Relaxed structures from a DFT study of a Ga vacancy near the interface of pseudomorphic Al0.25Ga0.75N on GaN(0001)

They can include metastable forms and reference structures, such as a clean host or a free molecule. Learned potentials proposed many of the starting structures, and made any amorphous part.

A periodic cell (Al40Ga279N320, charge -1, net moment 2 μB), relaxed in HSE06:
639
Lattice="12.7344 11.0283 0 -12.7344 11.0283 0 0 0 25.7721" pbc="T T T"
N 0 1.842 0.704
N -4.777 4.595 0.712
N -1.592 4.597 0.706
N 1.59 4.598 0.698
N 4.779 4.596 0.703
N -6.367 7.352 0.666
N -3.184 7.356 0.712
N 0 7.354 0.666
N 3.184 7.356 0.71
N 6.367 7.353 0.667
N -11.14 10.108 0.704
N -7.958 10.107 0.699
N -4.773 10.109 0.71
N -1.593 10.109 0.712
N 1.594 10.109 0.712
N 4.773 10.109 0.712
N 7.96 10.109 0.712
N 11.137 10.107 0.703
N -9.548 12.868 0.653
N -6.366 12.87 0.703
N -3.184 12.867 0.667
N 0 12.87 0.713
N 3.183 12.868 0.669
N 6.367 12.869 0.713
N 9.549 12.868 0.663
N -4.779 15.622 0.711
N -1.591 15.623 0.712
N 1.589 15.624 0.713
N 4.778 15.623 0.713
N -3.185 18.383 0.712
N -0.001 18.379 0.663
N 3.184 18.38 0.707
Ga -3.182 3.671 1.338
Ga 0.003 3.682 1.338
Ga 3.184 3.672 1.333
Ga -4.78 6.437 1.338
Ga -1.586 6.437 1.337
Ga 1.588 6.435 1.337
Ga 4.779 6.433 1.339
Ga -9.545 9.191 1.338
Ga -6.368 9.187 1.337
Ga 0 9.185 1.338
Ga 6.366 9.184 1.338
Ga 9.55 9.19 1.35
Ga 11.136 11.949 1.326
Ga -11.131 11.955 1.325
Ga -7.963 11.95 1.333
Ga -4.774 11.952 1.339
Ga -1.598 11.951 1.338
Ga 1.596 11.951 1.338
Ga 4.77 11.951 1.338
Ga 7.964 11.951 1.337
Ga -3.186 14.699 1.339
Ga 3.183 14.701 1.338
Ga -4.782 17.463 1.338
Ga -1.588 17.465 1.338
Ga 1.587 17.467 1.338
Ga 4.781 17.466 1.337
Ga -0.002 20.213 1.326
Ga -3.184 9.192 1.351
Ga 3.184 9.19 1.351
Ga -6.371 14.703 1.353
Ga -0.001 14.706 1.351
Ga 6.368 14.706 1.351
N -3.18 3.673 3.295
N 0.003 3.683 3.283
N 3.179 3.683 3.27
N -4.776 6.434 3.294
N -1.589 6.435 3.293
N 1.59 6.438 3.291
N 4.777 6.435 3.292
N -9.544 9.19 3.283
N -6.364 9.187 3.291
N -3.182 9.191 3.301
N 0 9.19 3.294
N 3.184 9.193 3.301
N 6.367 9.19 3.294
N 9.55 9.19 3.302
N -7.955 11.941 3.27
N -4.773 11.949 3.292
N -1.593 11.95 3.294
N 7.962 11.95 3.294
N 11.139 11.945 3.278
N -11.134 11.953 3.278
N 1.594 11.95 3.294
N 4.774 11.951 3.294
N -6.372 14.702 3.301
N -3.185 14.703 3.294
N 0 14.707 3.303
N 3.183 14.705 3.295
N 6.369 14.706 3.302
N -4.779 17.462 3.294
N -1.59 17.464 3.294
N 1.59 17.467 3.295
N 4.778 17.464 3.293
N -0.005 20.217 3.278
Ga 0.017 1.835 3.885
Ga -4.77 4.596 3.934
Ga -1.585 4.594 3.934
Ga 1.6 4.593 3.931
Ga 4.764 4.589 3.943
Ga -6.366 7.355 3.937
Ga -3.182 7.352 3.932
Ga 0.003 7.352 3.937
Ga 3.185 7.35 3.932
Ga 6.364 7.351 3.937
Ga -11.138 10.127 3.884
Ga -7.957 10.118 3.931
Ga -4.777 10.113 3.932
Ga -1.591 10.111 3.933
Ga 1.591 10.111 3.932
Ga 4.776 10.111 3.932
Ga 7.957 10.11 3.932
Ga 11.145 10.111 3.928
Ga -6.379 12.86 3.943
Ga -3.187 12.866 3.937
Ga -0.001 12.867 3.933
Ga 3.183 12.869 3.935
Ga 6.368 12.867 3.932
Ga 9.557 12.864 3.936
Ga -4.782 15.62 3.934
Ga -1.596 15.625 3.933
Ga 1.592 15.629 3.934
Ga 4.776 15.627 3.933
Ga -3.186 18.378 3.933
Ga -0.001 18.387 3.936
Ga 3.185 18.388 3.934
Ga -9.538 12.874 3.979
N -0.218 1.96 5.8
N -11.147 9.859 5.799
N -9.453 12.923 5.834
N -4.772 4.595 5.89
N -1.592 4.605 5.89
N 1.598 4.607 5.883
N 4.78 4.621 5.891
N -6.363 7.352 5.891
N -3.182 7.354 5.888
N 0.003 7.356 5.891
N 3.185 7.361 5.888
N 6.369 7.361 5.891
N -7.946 10.109 5.883
N -4.768 10.108 5.887
N -1.588 10.111 5.889
N 1.592 10.113 5.888
N 4.775 10.114 5.889
N 7.956 10.112 5.889
N 11.132 10.104 5.888
N -6.343 12.859 5.891
N -3.175 12.865 5.89
N 0.003 12.868 5.888
N 3.183 12.869 5.89
N 6.364 12.868 5.888
N 9.54 12.865 5.892
N -4.776 15.623 5.889
N -1.594 15.62 5.888
N 1.592 15.627 5.89
N 4.777 15.622 5.889
N -3.187 18.378 5.889
N -0.009 18.373 5.892
N 3.191 18.375 5.89
Ga 3.179 3.625 6.514
Ga -3.177 3.677 6.528
Ga -4.773 6.434 6.526
Ga -1.591 6.44 6.527
Ga 1.6 6.432 6.526
Ga 4.776 6.434 6.527
Ga -6.364 9.199 6.526
Ga -3.182 9.192 6.525
Ga 0.002 9.191 6.526
Ga 3.183 9.192 6.525
Ga 6.365 9.193 6.527
Ga 9.54 9.184 6.53
Ga -4.775 11.949 6.527
Ga -1.589 11.948 6.526
Ga 1.591 11.949 6.526
Ga 4.773 11.949 6.526
Ga 7.95 11.947 6.529
Ga -8.006 11.97 6.514
Ga -6.382 14.696 6.516
Ga -3.189 14.702 6.524
Ga -0.001 14.706 6.525
Ga 3.183 14.708 6.526
Ga 6.37 14.705 6.526
Ga -4.781 17.457 6.525
Ga -1.6 17.454 6.529
Ga 1.593 17.468 6.527
Ga 4.781 17.46 6.527
Ga 0.026 3.713 6.554
Ga -9.506 9.195 6.554
Ga 11.114 11.918 6.562
Ga -0.041 20.209 6.562
N -3.185 3.677 8.483
N -0.004 3.682 8.493
N 3.182 3.68 8.48
N -4.776 6.433 8.482
N -1.594 6.435 8.483
N 1.591 6.435 8.483
N 4.775 6.437 8.484
N -9.548 9.185 8.493
N -6.367 9.19 8.483
N -3.183 9.191 8.484
N 0 9.191 8.482
N 3.182 9.192 8.484
N 6.365 9.192 8.483
N 9.546 9.189 8.487
N -7.957 11.945 8.48
N -4.773 11.946 8.484
N -1.591 11.947 8.482
N 1.591 11.948 8.482
N 4.773 11.948 8.482
N 7.953 11.948 8.484
N 11.127 11.942 8.495
N -6.369 14.704 8.48
N -3.185 14.703 8.481
N -0.001 14.704 8.484
N 3.183 14.705 8.482
N 6.366 14.704 8.484
N -4.778 17.461 8.482
N -1.596 17.457 8.484
N 1.59 17.46 8.483
N 4.775 17.459 8.483
N -0.013 20.208 8.495
N -11.167 11.934 8.603
Ga 0.029 1.815 9.104
Ga -4.774 4.597 9.118
Ga -1.591 4.594 9.122
Ga 1.601 4.586 9.118
Ga 4.764 4.587 9.109
Ga 0.001 7.35 9.115
Ga 3.183 7.349 9.117
Ga -6.369 7.356 9.115
Ga -3.184 7.352 9.118
Ga 6.364 7.351 9.115
Ga -11.149 10.147 9.104
Ga -7.963 10.122 9.118
Ga -4.78 10.112 9.117
Ga -1.592 10.11 9.117
Ga 1.59 10.11 9.118
Ga 4.775 10.11 9.118
Ga 7.956 10.11 9.121
Ga 11.143 10.11 9.133
Ga -9.599 12.839 9.063
Ga -6.381 12.862 9.109
Ga -3.187 12.865 9.115
Ga -0.002 12.865 9.118
Ga 3.182 12.867 9.116
Ga 6.364 12.866 9.12
Ga 9.548 12.868 9.123
Ga -4.782 15.62 9.114
Ga -1.597 15.621 9.118
Ga 1.591 15.625 9.118
Ga 4.774 15.625 9.119
Ga -3.187 18.377 9.12
Ga -0.002 18.378 9.122
Ga 3.182 18.383 9.122
N -0.025 1.846 11.096
N -4.776 4.597 11.077
N -1.6 4.602 11.079
N 1.591 4.598 11.08
N 4.773 4.6 11.074
N -6.368 7.351 11.071
N -3.186 7.351 11.077
N -0.002 7.354 11.071
N 3.182 7.351 11.077
N 6.366 7.354 11.072
N -11.149 10.084 11.095
N -7.957 10.108 11.08
N -4.778 10.11 11.077
N -1.59 10.111 11.076
N 1.588 10.112 11.076
N 4.775 10.112 11.077
N 7.953 10.111 11.079
N 11.14 10.108 11.087
N -9.54 12.873 11.074
N -6.365 12.863 11.074
N -3.183 12.865 11.071
N -0.001 12.863 11.076
N 3.181 12.866 11.071
N 6.363 12.863 11.078
N 9.541 12.867 11.076
N -4.774 15.624 11.074
N -1.597 15.622 11.077
N 1.592 15.623 11.076
N 4.772 15.622 11.077
N -3.187 18.376 11.078
N -0.005 18.372 11.076
N 3.184 18.371 11.079
Ga -3.185 3.674 11.714
Ga -0.004 3.674 11.702
Ga 3.184 3.666 11.704
Ga -4.779 6.435 11.712
Ga -1.592 6.436 11.713
Ga 1.589 6.431 11.711
Ga 4.775 6.431 11.709
Ga -9.555 9.189 11.702
Ga -6.372 9.19 11.711
Ga -3.186 9.191 11.7
Ga -0.002 9.187 11.712
Ga 3.182 9.189 11.701
Ga 6.365 9.187 11.713
Ga 9.548 9.189 11.705
Ga -11.143 11.948 11.665
Ga -4.778 11.949 11.709
Ga -1.596 11.948 11.712
Ga 1.592 11.948 11.713
Ga 4.771 11.948 11.713
Ga 7.957 11.948 11.715
Ga -7.969 11.954 11.704
Ga 11.138 11.952 11.718
Ga -6.372 14.702 11.695
Ga -3.188 14.701 11.711
Ga -0.002 14.704 11.701
Ga 3.182 14.702 11.713
Ga 6.366 14.704 11.702
Ga -4.781 17.461 11.711
Ga -1.593 17.46 11.714
Ga 1.588 17.462 11.714
Ga 4.776 17.462 11.713
Ga 0.001 20.213 11.718
N -6.369 14.704 13.648
N -3.186 3.642 13.677
N 3.182 3.645 13.675
N -0.003 3.681 13.656
N -4.807 6.45 13.675
N -1.564 6.453 13.676
N 1.56 6.453 13.675
N 4.804 6.452 13.674
N -9.549 9.186 13.656
N -6.367 9.154 13.675
N -3.184 9.191 13.651
N -0.001 9.157 13.674
N 3.182 9.191 13.651
N 6.364 9.156 13.675
N 9.546 9.188 13.654
N -11.116 11.964 13.66
N -7.988 11.963 13.675
N -4.746 11.964 13.674
N -1.623 11.965 13.674
N 1.62 11.965 13.675
N 4.743 11.965 13.675
N 7.985 11.964 13.677
N 11.105 11.962 13.683
N -3.185 14.669 13.674
N -0.002 14.704 13.651
N 3.182 14.669 13.675
N 6.365 14.704 13.652
N -4.808 17.478 13.674
N -1.565 17.476 13.677
N 1.56 17.477 13.677
N 4.805 17.477 13.676
N -0.007 20.179 13.682
Ga 0.003 1.837 14.277
Ga -4.778 4.594 14.289
Ga -1.591 4.595 14.289
Ga 1.59 4.594 14.286
Ga 4.774 4.593 14.285
Al -6.369 7.352 14.275
Ga -3.185 7.355 14.289
Al -0.001 7.352 14.275
Ga 3.182 7.354 14.287
Al 6.365 7.351 14.274
Ga -11.143 10.113 14.277
Ga -7.962 10.109 14.286
Ga -4.776 10.109 14.287
Ga -1.595 10.108 14.288
Ga 1.592 10.108 14.289
Ga 4.772 10.108 14.289
Ga 7.958 10.108 14.29
Ga 11.138 10.107 14.29
Al -9.556 12.864 14.261
Ga -6.371 12.867 14.285
Al -3.186 12.866 14.274
Ga -0.002 12.868 14.289
Al 3.182 12.866 14.276
Ga 6.365 12.868 14.29
Al 9.548 12.866 14.277
Ga -4.781 15.621 14.287
Ga -1.593 15.621 14.289
Ga 1.588 15.622 14.29
Ga 4.775 15.622 14.289
Ga -3.187 18.381 14.29
Al -0.003 18.379 14.277
Ga 3.182 18.382 14.289
N -0.002 1.873 16.242
N -4.808 4.578 16.247
N -1.565 4.579 16.248
N 1.56 4.579 16.246
N 4.805 4.578 16.245
N -6.369 7.352 16.172
N -3.185 7.388 16.247
N -0.002 7.353 16.171
N 3.182 7.388 16.246
N 6.366 7.353 16.171
N -11.114 10.091 16.242
N -7.99 10.091 16.246
N -4.746 10.092 16.246
N -1.623 10.092 16.247
N 1.621 10.092 16.247
N 4.743 10.092 16.247
N 7.987 10.092 16.248
N 11.109 10.091 16.25
N -9.553 12.866 16.164
N -6.368 12.902 16.245
N -3.184 12.866 16.171
N -0.001 12.901 16.247
N 3.182 12.866 16.172
N 6.365 12.901 16.248
N 9.547 12.867 16.174
N -4.807 15.606 16.245
N -1.563 15.605 16.247
N 1.56 15.604 16.247
N 4.804 15.605 16.247
N -3.186 18.415 16.248
N -0.002 18.378 16.174
N 3.182 18.413 16.248
Ga -3.186 3.668 16.848
Al -0.001 3.675 16.84
Ga 3.182 3.666 16.842
Ga -4.784 6.438 16.848
Ga -1.586 6.438 16.848
Ga 1.583 6.437 16.846
Ga 4.781 6.437 16.846
Al -9.553 9.191 16.84
Ga -6.369 9.183 16.846
Al -3.185 9.191 16.844
Ga -0.002 9.182 16.848
Al 3.182 9.19 16.844
Ga 6.365 9.181 16.849
Al 9.549 9.19 16.845
Ga -11.137 11.951 16.84
Ga -7.969 11.952 16.842
Ga -4.771 11.952 16.846
Ga -1.601 11.951 16.848
Ga 1.597 11.951 16.849
Ga 4.766 11.951 16.849
Ga 7.964 11.951 16.849
Ga 11.135 11.952 16.844
Al -6.369 14.704 16.841
Ga -3.186 14.696 16.847
Al -0.002 14.704 16.845
Ga 3.182 14.696 16.849
Al 6.365 14.704 16.845
Ga -4.785 17.465 16.847
Ga -1.587 17.465 16.849
Ga 1.583 17.465 16.849
Ga 4.781 17.465 16.848
Ga 0 20.211 16.844
N -0.002 3.677 18.734
N -9.552 9.19 18.734
N -3.184 9.191 18.737
N 3.182 9.191 18.737
N 9.548 9.19 18.738
N -6.368 14.705 18.735
N -0.001 14.704 18.738
N 6.366 14.704 18.738
N -3.186 3.639 18.807
N 3.183 3.639 18.802
N -4.809 6.452 18.806
N -1.561 6.453 18.806
N 1.558 6.453 18.805
N 4.806 6.453 18.805
N -6.368 9.152 18.805
N -0.001 9.154 18.806
N 6.365 9.153 18.806
N -11.111 11.966 18.801
N -7.992 11.966 18.802
N -4.743 11.966 18.805
N -1.625 11.966 18.806
N 1.623 11.966 18.807
N 4.741 11.966 18.807
N 7.989 11.966 18.807
N 11.108 11.966 18.804
N -3.185 14.667 18.806
N 3.182 14.667 18.807
N -4.81 17.48 18.806
N -1.561 17.479 18.807
N 1.558 17.479 18.807
N 4.807 17.48 18.806
N -0.001 20.18 18.804
Ga -0.001 1.846 19.405
Ga -4.783 4.592 19.41
Ga -1.586 4.591 19.407
Ga 1.584 4.591 19.405
Ga 4.781 4.591 19.405
Al -6.368 7.352 19.408
Ga -3.185 7.36 19.409
Al -0.001 7.353 19.407
Ga 3.183 7.36 19.408
Al 6.366 7.352 19.408
Ga -11.137 10.106 19.405
Ga -7.967 10.106 19.405
Ga -4.77 10.106 19.408
Ga -1.6 10.106 19.41
Ga 1.597 10.106 19.41
Ga 4.767 10.105 19.41
Ga 7.964 10.105 19.41
Ga 11.135 10.106 19.407
Al -9.552 12.866 19.403
Ga -6.369 12.874 19.405
Al -3.185 12.866 19.408
Ga -0.001 12.874 19.41
Al 3.182 12.866 19.41
Ga 6.366 12.874 19.41
Al 9.55 12.866 19.407
Ga -4.784 15.619 19.408
Ga -1.587 15.619 19.41
Ga 1.584 15.619 19.41
Ga 4.781 15.62 19.41
Ga -3.185 18.388 19.409
Al -0.001 18.381 19.407
Ga 3.182 18.389 19.407
N -6.368 7.352 21.297
N -0.001 7.354 21.297
N 6.367 7.353 21.297
N -9.551 12.867 21.293
N -3.184 12.867 21.297
N 3.183 12.867 21.3
N 9.549 12.867 21.297
N -0.001 18.38 21.297
N -0.001 1.876 21.363
N -4.809 4.577 21.368
N -1.561 4.578 21.365
N 1.558 4.578 21.363
N 4.808 4.577 21.363
N -3.185 7.39 21.367
N 3.183 7.391 21.366
N -11.111 10.091 21.363
N -7.992 10.09 21.363
N -4.743 10.091 21.366
N -1.625 10.091 21.368
N 1.623 10.091 21.368
N 4.742 10.091 21.368
N 7.99 10.091 21.368
N 11.109 10.091 21.366
N -6.367 12.904 21.363
N -0.001 12.904 21.369
N 6.366 12.904 21.369
N -4.808 15.605 21.366
N -1.56 15.604 21.368
N 1.558 15.604 21.368
N 4.807 15.604 21.368
N -3.185 18.417 21.367
N 3.183 18.417 21.366
Ga -3.184 3.668 21.97
Al -0.001 3.677 21.968
Ga 3.183 3.668 21.966
Ga -4.784 6.438 21.971
Ga -1.585 6.438 21.97
Ga 1.584 6.438 21.968
Ga 4.782 6.438 21.97
Al -9.551 9.191 21.968
Ga -6.368 9.182 21.968
Al -3.185 9.191 21.972
Ga -0.001 9.182 21.972
Al 3.183 9.191 21.973
Ga 6.366 9.181 21.972
Al 9.549 9.19 21.971
Ga -11.136 11.952 21.966
Ga -7.967 11.952 21.966
Ga -4.769 11.952 21.97
Ga -1.601 11.952 21.972
Ga 1.598 11.952 21.973
Ga 4.767 11.952 21.973
Ga 7.966 11.952 21.971
Ga 11.134 11.952 21.968
Al -6.368 14.705 21.969
Ga -3.185 14.696 21.972
Al -0.001 14.705 21.974
Ga 3.183 14.696 21.973
Al 6.366 14.705 21.973
Ga -4.784 17.466 21.971
Ga -1.586 17.466 21.971
Ga 1.583 17.466 21.97
Ga 4.782 17.466 21.971
Ga -0.001 20.21 21.968
N -3.185 3.637 23.925
N 3.184 3.638 23.92
N -0.001 3.678 23.86
N -4.81 6.453 23.928
N -1.558 6.455 23.926
N 1.557 6.456 23.923
N 4.809 6.455 23.925
N -9.551 9.19 23.86
N -6.366 9.15 23.923
N -3.184 9.191 23.865
N -0.001 9.152 23.928
N 3.183 9.191 23.866
N 6.366 9.151 23.928
N 9.548 9.19 23.863
N -11.109 11.968 23.921
N -7.992 11.968 23.92
N -4.741 11.967 23.925
N -1.627 11.968 23.928
N 1.625 11.968 23.929
N 4.74 11.968 23.929
N 7.992 11.967 23.927
N 11.107 11.968 23.924
N -6.367 14.705 23.86
N -3.185 14.665 23.928
N -0.001 14.705 23.867
N 3.183 14.666 23.929
N 6.367 14.705 23.866
N -4.811 17.481 23.928
N -1.559 17.481 23.927
N 1.557 17.481 23.926
N 4.81 17.481 23.927
N -0.001 20.178 23.924
Ga 0 1.844 24.525
Ga -4.78 4.593 24.532
Ga -1.588 4.594 24.528
Ga 1.588 4.594 24.524
Ga 4.78 4.593 24.528
Al -6.367 7.353 24.54
Ga -3.184 7.358 24.532
Al 0 7.353 24.54
Ga 3.183 7.357 24.531
Al 6.366 7.352 24.541
Ga -11.138 10.108 24.525
Ga -7.962 10.108 24.524
Ga -4.772 10.108 24.531
Ga -1.597 10.107 24.532
Ga 1.596 10.107 24.532
Ga 4.77 10.107 24.532
Ga 7.963 10.107 24.531
Ga 11.137 10.107 24.525
Al -9.55 12.868 24.533
Ga -6.367 12.873 24.528
Al -3.185 12.867 24.541
Ga -0.001 12.872 24.533
Al 3.183 12.867 24.542
Ga 6.367 12.872 24.532
Al 9.55 12.867 24.538
Ga -4.782 15.62 24.532
Ga -1.589 15.621 24.532
Ga 1.587 15.622 24.532
Ga 4.78 15.622 24.532
Ga -3.185 18.385 24.532
Al -0.001 18.38 24.538
Ga 3.183 18.386 24.528
